When CoNi5 [C2/m] is calculated with r²SCAN, the net magnetic moment μ is 0.92 Bohr magnetons per atom.
When Na4PbS4 [P-421c] is calculated with r²SCAN, the net magnetic moment μ is 0.00 Bohr magnetons per atom.